Calculated properties

β-Si3N4(0001) functionalized with NH2 at 6.0/nm² and NH at 6.0/nm², band of the symmetric N-H stretch of weakly hydrogen-bonded NH2 bonded to Si (the lower in wavenumber of 2 such; 2 modes per cell) at the reacting site after the step N-H* + MoCl5 → N-MoCl4* + HCl, simulation cell of 1.5 nm²
functional: r2SCAN+rVV10
remark: such values missed their lab check in r2SCAN+rVV10; the product may have lower forms; rough for a hydrogen-bonded group
anharmonic vibrational frequency in the Morse approximation: 3280 cm-1